Simulation summary

crystal, symmetry, system, method, remark, result
lanthanum disilicate, No. 1, O self-interstitial (Oᵢ), r2SCAN with HSE06 band edges, further charges may be stable, unpaired-spin count for q = +2 0.00; unpaired-spin count for q = +1 1; unpaired-spin count for q = 0 0.00; unpaired-spin count for q = -2 0.00
Y₂V₂O₇(0 1 1̄), No. 2, "top layer O, then 2 V", r2SCAN+U, -, direction-averaged surface stress (tensile positive) -0.4 N/m
HoPdBi, No. 216, Te-for-Bi substitution (TeBi), hybrid DFT (HSE06), 4f levels left out, trap level Et − Ev (0/+1) 0.14 eV; trap depth Ec − Et (0/+1) 0.00 eV
aluminum arsenide, -, "F interstitial migration, charge state -1", hybrid DFT (HSE06), -, 3D migration barrier 1.35 eV